## α-cristobalite SiO2(101) with a single-silanol density of 4.9 nm⁻², reaction O-SiH2I* + OH → O-SiHI* + H2O (hydrogen abstraction by a radical; following O-H* + SiH2I2 → O-SiH2I* + HI; the grafted Si is bonded to one O of the surface), in-plane supercell area of 1.63 nm²
r²SCAN+rVV10 results
change in the cell's outward dipole (after the step, with any gaseous product gone, from the surface before the step): 0.02 e Å

## scandium at the Σ7 (321)[-111] symmetric tilt grain boundary in body-centered cubic molybdenum, solute on the Mo site 3.6 Å away from the interface plane, boundary area of 0.93 nm² per solute atom
r2SCAN meta-GGA results
remark: this method missed its lab check
segregation energy from a substitutional site in bulk Mo (negative if bound): 0.04 eV

## wurtzite aluminium nitride [P63mc], vacancy–Ga complex (Vac_N–Ga_Al), charge +2, spin 1/2, about Cs symmetry, nucleus: N with 3 Al at 1.88 to 1.91 Å and 1 Ga at 1.90 Å, 1.9 Å from the atom with the most spin
HSE06 hybrid DFT results
net p spin on the atom (in its PAW sphere): 0.032 electrons

## lone magnesium adatom on monolayer WSe2
r²SCAN+rVV10 results
remark: this method missed its lab check on barriers
hopping diffusion barrier in the easiest direction: 0.037 eV

## clean GaAs(110) surface, etch step (*AsH)(*Br)2GaBr → the surface without it + GaBr3(g) (GaBr3 leaving; once the site has reacted with 3 HBr), simulation cell of 1.35 nm²
r²SCAN+rVV10 results
zero-point correction to the reaction energy (to the separated products): -0.02 eV

## an extra Na atom in amorphous Ta4N5, relaxed from the largest voids, mean over sites
RPBE on r²SCAN geometries results
remark: the same calculation in r2SCAN missed its lab check; a learned potential made the glass; the glass settled further at some sites; an estimate, as the glass settled further at some sites; single hops understate the barrier to diffusion
solution energy at the easiest hop's saddle (against bulk Na): 2.37 eV

## isolated slab with 6 metal-atom layers built from bulk P21/c ZrO2 in the (-111) orientation, clean film with 2 Sm on the Zr sublattice and 1 O vacancy per cell (A = 44 Å²), Sm in the cation layer nearest the vacuum
PBEsol on r²SCAN+rVV10 geometries results
remark: not checked against measurements
solution energy (taking up bixbyite Sm2O3 and giving off monoclinic ZrO2): -0.412 eV per Sm
change on doping in the vacuum-level step (face near the dopants minus far face): -1.14 eV

## NbC [Fm-3m], Cd migration by the vacancy mechanism, on Nb's site, paired with a vacancy of Nb
r2SCAN meta-GGA results
Bader charge of Cd (at the transition state): 0.57 e
magnetic moment of Cd (at the transition state): 0 μB
relaxation volume (at the transition state): 2.1 Å³
shortest Cd-C distance (at the transition state): 2.34 Å
shortest Cd-Nb distance (at the transition state): 2.96 Å

## iridium monosilicide [Pnma], vacancy-mediated Ni diffusion, Si-site species + V_Si pair, cell setting with b < a < c
PBEsol on r²SCAN geometries results
remark: not checked against measurements; an upper bound; activation energies built on it missed their lab check
migration barrier (along [010]): 0.52 eV
upper bound on the migration barrier (in all three dimensions): 1.70 eV
top of the highest hop in which the guest moves (above the lowest guest-vacancy pair): 0.29 eV

## a-In-Ga-O (cation ratio In:Ga = 2:1), Ga atom (bonded to 4 O at 1.83 to 1.85 Å), non-defective cell, melt-quench realization 4
r2SCAN meta-GGA results
remark: such values missed their lab check; a learned potential made the glass
quadrupole coupling C_Q of ⁷¹Ga: 13.9 MHz
field-gradient asymmetry η: 0.60

## wurtzite AlN with Sr on 4.17% of the cation sites and Zr on 4.17% of the cation sites, stress-free, one quasi-random Al44Sr2Zr2N48 cell
HSE06 on r²SCAN+rVV10 geometries results
remark: this method missed its lab check
theoretical band gap (counting any defect levels): 4.5 eV

## strained H:Si(001)-2×1 (ε∥ = −3.0%), neutral Al atom on Si's site, in-plane supercell area of 2.22 nm²
r²SCAN+rVV10 results
Hirshfeld charge of the Al atom (in the sixth atomic layer): 0.05 e
Hirshfeld charge of the Al atom (in the ninth atomic layer): 0.05 e
Hirshfeld charge of the Al atom (in the top atomic layer, without that site's H): 0.20 e